First-principles data

* CCo2GeSnY2 (space group Cm): r2SCAN (remark: metallic, and in good metals electrons carry most of the heat) bulk over shear modulus 1.87, longitudinal sound speed 5.15 km/s, transverse sound speed 2.88 km/s, mean sound speed 3.20 km/s, Debye temperature 368 K, minimum lattice thermal conductivity 0.91 W/(m K)
* RhBiP (space group P21/c): r2SCAN absorption of a small sphere in water (400 to 700 nm) 7.6 μm²/μm³, absorption of a small sphere in water (700 to 1350 nm) 2.7 μm²/μm³
* intermetallic Sc2Rh4ZnAl (space group P4/mmm): r2SCAN energy of formation -1.0 eV per atom
* AsBaCaH (space group P63mc): r2SCAN+rVV10 shifted to the HSE06 gap refractive index at long wavelengths 2.40, electronic permittivity 5.74, refractive index at 589 nm 2.69, birefringence at long wavelengths 0.068, birefringence at 589 nm 0.079, onset of direct absorption at 1 per μm 2.46 eV
* intermetallic ScAg6Zn8 (space group R-3): r2SCAN states at the Fermi level 0.29 per eV per atom
* Sb3Te (space group Pmm2): r2SCAN+rVV10 states at Fermi level with spin-orbit coupling 0.50 per eV per atom
* Cs2K4Fe2O5 (cesium potassium iron oxide) (space group C2/m): r2SCAN mean spins with what they induce (Fe) 3.89 μB
* intermetallic Mg4RhPd2 (space group Cmmm): r2SCAN interband ε2 (0.5 eV) 48, interband ε2 (0.75 eV) 60, interband ε2 (1 eV) 44, interband ε2 (1.25 eV) 24, interband ε2 (1.5 eV) 17, interband ε2 (2 eV) 12
* LaPt2SnSb (lanthanum platinum tin antimonide) (space group P4/nmm): r2SCAN states at the Fermi level per eV per atom of its element (Sb 5p) 0.30
* IrPt2Zn8 (space group Immm): r2SCAN states at the Fermi level per eV per atom of its element (Ir 5d) 0.52, states at the Fermi level per eV per atom of its element (Pt 5d) 0.19, states at the Fermi level per eV per atom of its element (Zn 3d) 0.008
* CaRhPt (space group Imma): r2SCAN mean Bader charge (Ca) 1.38 e, mean Bader charge (Rh) -0.52 e, mean Bader charge (Pt) -0.86 e
* SrAlP (space group Pnma): r2SCAN resistivity times mean free path along worst axis 406 ×10⁻¹⁶ Ω m²
* intermetallic Ca2PtSn (space group P21/m): r2SCAN states at Fermi level with spin-orbit coupling 0.37 per eV per atom
* GeNb2Sb2Si (space group P-4m2): r2SCAN quadrupole coupling size (Ge) 60.4 MHz, highest NQR line (Ge) 10.1 MHz, field gradient Vzz (Si) -5.34 ×10²¹ V/m², field gradient's asymmetry (Si) 0.00, field gradient Vzz (Sb) 6.60 ×10²¹ V/m², field gradient's asymmetry (Sb) 0.05
* YRu2Zn2C (space group P4/mmm): r2SCAN mean Bader basin volume (Y) 15.4 Å³, mean Bader basin volume (Ru) 16.6 Å³, mean Bader basin volume (Zn) 15.6 Å³, mean Bader basin volume (C) 10.0 Å³
* CuRu3O12 (copper ruthenium oxide) (space group R3c): HSE06 calculated least direct gap 0.24 eV
* LaYCl6 (lanthanum yttrium chloride) (space group R-3): r2SCAN+rVV10 mean electron mass 25.00 electron masses
* YScO3 (yttrium scandium oxide) (space group P63cm): r2SCAN shifted to the HSE06 gap onset of direct absorption at 1 per μm 5.69 eV, calculated onset above band gap 0.81 eV, onset of direct absorption at 10 per μm 6.55 eV, direct absorption at 589 nm 0.00 per μm, efficiency of an ideal solar cell 0.5 μm thick by direct absorption 0.0 %
* Cs4La3BiS8 (cesium lanthanum bismuth sulfide) (space group R-3m): r2SCAN+rVV10 nearest neighbours (Bi–S) 2.88 Å, nearest neighbours (La–S) 2.90 Å, nearest neighbours (Cs–S) 3.50 Å
* Cs2Pa3NpO12 (cesium protactinium neptunium oxide) (space group R-3m): HSE06 calculated least direct gap 2.72 eV, calculated band gap with spin-orbit coupling 2.33 eV, calculated least direct gap with spin-orbit coupling 2.33 eV
* LaMgCuSi2 (lanthanum magnesium copper silicide) (space group I-4m2): r2SCAN nearest neighbours (Si–Si) 2.39 Å, nearest neighbours (Cu–Si) 2.57 Å, nearest neighbours (Mg–Si) 2.57 Å, nearest neighbours (La–Si) 3.23 Å
* Rb2NiMnS4 (rubidium nickel manganese sulfide) (space group Fddd): r2SCAN+rVV10 field gradient Vzz (S) -6.55 ×10²¹ V/m², field gradient's asymmetry (S) 0.26, quadrupole coupling size (S) 11.0 MHz, highest NQR line (S) 5.55 MHz
* Hf2N2O (space group P1): r2SCAN shifted to the HSE06 gap refractive index at long wavelengths 2.49, electronic permittivity 6.20, refractive index at 589 nm 2.59, birefringence at long wavelengths 0.035, birefringence at 589 nm 0.042, Abbe number 20
* Pt5Ge2 (platinum germanide) (space group P4/mmm): r2SCAN nearest neighbours (Pt–Ge) 2.52 Å
* La4InBiN (lanthanum indium bismuth nitride) (space group Cmcm): r2SCAN+rVV10 mean Bader basin volume (La) 26.0 Å³, mean Bader basin volume (In) 45.7 Å³, mean Bader basin volume (Bi) 47.8 Å³, mean Bader basin volume (N) 15.6 Å³
* Ca2PdGe (space group Amm2): r2SCAN absorption of a small sphere in water (400 to 700 nm) 22 μm²/μm³, absorption of a small sphere in water (700 to 1350 nm) 5.6 μm²/μm³
* Er2YbS4 (space group Pnma): HSE06 (remark: 4f levels left out) calculated least direct gap 0.92 eV
* Na2AgBiBr6 (sodium silver bismuth bromide) (space group R3): r2SCAN+rVV10 electrons per atom (filled shells, Ag 4d) 9.9, band centre from the valence band top (filled shells, Ag 4d) -2.12 eV, electrons per atom (filled shells, Bi 6s) 2.0, band centre from the valence band top (filled shells, Bi 6s) -9.89 eV, electrons per atom (filled shells, Bi 6p) 2.0, electrons per atom (filled shells, Br 4p) 5.5
* intermetallic Sc4Pt3Cu (space group R-3m): r2SCAN resistivity times mean free path along worst axis 12.7 ×10⁻¹⁶ Ω m²
* LaPd2Al (space group Pnma): r2SCAN nearest neighbours (Pd–Al) 2.58 Å, nearest neighbours (La–Pd) 3.05 Å
* C4N3Na (space group P-1): r2SCAN elastic constant (C24) 3.8 GPa, elastic constant (C25) -1.4 GPa, elastic constant (C26) 11.0 GPa, elastic constant (C34) 5.0 GPa, elastic constant (C35) -4.1 GPa, elastic constant (C36) 7.9 GPa
* MgP2 (magnesium phosphide) (space group Pna21): r2SCAN mean Bader charge (Mg) 1.61 e, mean Bader charge (P) -0.80 e